r2SCAN + SOC + Boltzmann transport with a constant relaxation time gives Li₂Ta₃N₅ (space group C2/m) (structure optimized with r2SCAN, axes chosen so that a > c > b) (remark: the same calculation in r2SCAN missed its lab check on Hall coefficients for a constant mean free path; so anisotropic that a polycrystal's value can lie far from the mean) an ordinary weak-field Hall coefficient at 295 K (negative if electron-like) (averaged over directions) of -3.84 ×10⁻¹⁰ m³/C. RPBE//rev-vdW-DF2 predicts that the reaction Al(CH3CH(CH2)CH3)3(g) + Rh(CH2CHCH2)(CO)2(g) → RhAl(s) + 3 CH3C(CH2)CH3(g) + 1/2 CH3CHCH2(g) + 1/2 CH2CCH2(g) + 2 CO(g) + 3/2 H2(g) (remark: this method missed its lab check, putting depositions too far uphill) has an electronic reaction energy of 0.91 eV, a reaction free energy with each gas at 1 bar (200 °C) of -3.42 eV, a reaction free energy with each gas at 1 bar (300 °C) of -4.21 eV and a reaction free energy with each gas at 1 bar (400 °C) of -4.99 eV. transition-state theory on r2SCAN+rVV10 gives the reaction [C4H10O3P]* + Ru(tmm)(CO)3 → [C4H10O3P]Ru(tmm)(CO)2* + CO (Ru(tmm)(CO)3 = tricarbonyl(trimethylenemethane)ruthenium) at a full inhibitor layer of butylphosphonic acid (bound by BuPO3H2 + OH* → PC4H10O3* + H2O; 3.4 per nm²), less one molecule per cell, on a-SiO₂ with a surface OH coverage of 4.1 per nm² (surface cell area 1.45 nm², p = 10 Pa) (remark: not checked against measurements; an unconfirmed saddle; one patch of a glass that a learned potential made; the slab has a lower form; with estimated vibrations) a log10 of the net rate per site in s⁻¹, ignoring competing reactions (150 °C) of -14.3, a log10 of the net rate per site in s⁻¹, ignoring competing reactions (250 °C) of -11.9 and a log10 of the net rate per site in s⁻¹, ignoring competing reactions (350 °C) of -10.3. DFT (PBEsol) gives Cu diffusing interstitially in monoclinic Ga₂O₃ (path: the lowest for long-range travel along one line, charge +2) (remark: not checked against measurements) a migration barrier of 0.20 eV. ωB97M-V/SMD//B3LYP-D4 predicts that aqueous Si–Si bond cleavage in Si(SiH₃)F₂-SiH₃ (a cluster model of silicon) by H2O with the assistance of NH₃ (3 additional explicit water molecules, 1 M etchant, associative pathway, not the lowest path found) (remark: this method missed its lab check) has a Gibbs energy barrier at 25 °C (largest rise from the reactants or any minimum reached first) of 48.5 kJ/mol. ωB97M-V//ωB97X-D3(BJ) predicts that the gas-phase dissociative electron attachment e⁻ + Si(OEt)3 → Si(OEt)2 + OEt⁻ (remark: not checked against measurements) has a thermochemical threshold energy at 0 K of 1.05 eV. LAK on r2SCAN geometries gives an O atom (bonded to 3 In at 2.04 to 2.07 Å) in non-crystalline In₂O₃ (quenched, defect-free, sample ID 3) (remark: such values missed their lab check; a learned potential made the glass) a quadrupole coupling C_Q of ¹⁷O of 4.21 MHz. PBE0-D3(BJ)//ωB97X-D3(BJ) predicts that dissociative electron attachment to gas-phase Sn(O₂CH)₂ yielding rearranged Sn(O₂CH)⁻ and O₂CH (remark: not checked against measurements) has a thermochemical threshold energy at 0 K of 3.05 eV. LAK on r2SCAN geometries predicts that an O atom (neighbours Ga at 1.85 Å (which has 4 O), Zn at 1.93 Å (4 O), Zn at 1.96 Å (4 O); 2.81 Å from the defect) at interstitial H (charge -1; as H on metal; nearest metals Ga at 1.6 Å, Ga at 2.3 Å, Zn at 2.6 Å, Zn at 3.1 Å and Zn at 3.3 Å) in amorphous In-Ga-Zn oxide (In:Ga:Zn = 1:3:6) (remark: such values missed their lab check; a learned potential made the glass; usually not the lowest form at this charge) has a quadrupole coupling C_Q of ¹⁷O of 2.71 MHz and a field-gradient asymmetry η of 0.21. transition-state theory on PBEsol with r2SCAN+rVV10's prefactor predicts that a single Ru adatom on one layer of pseudomorphic Mo on Ru(0001) (remark: not checked against measurements; the added element's arrangement is assumed) has a rate per path of hopping in the easiest direction (25 °C) of 51000 s⁻¹, a rate per path of hopping in the easiest direction (100 °C) of 1.8e+06 s⁻¹, a rate per path of hopping in the easiest direction (250 °C) of 1.1e+08 s⁻¹ and a rate per path of hopping in the easiest direction (400 °C) of 1e+09 s⁻¹. DFT (PBEsol) predicts that layered hexagonal phase of Al₀.₆₇Sc₀.₃₃N with a boron cation fraction of 16.7%, constrained to stay flat (-2% biaxial strain relative to the wurtzite phase's (0001) plane, one Al₂₄Sc₁₆B₈N₄₈ SQS cell) (remark: not checked against measurements) has a lattice constant a of 3.158 Å and a lattice constant c of 4.828 Å. PBEsol on rescaled r2SCAN geometries predicts that the Ti-C pair (Ti on Cu's site and interstitial C) in Cu (space group Fm-3m) (108-site supercell, 1.93 Å apart, sharing 4 host neighbours, C beside 5 Cu) (remark: not checked against measurements) has a binding energy (positive if they attract) of 0.773 eV.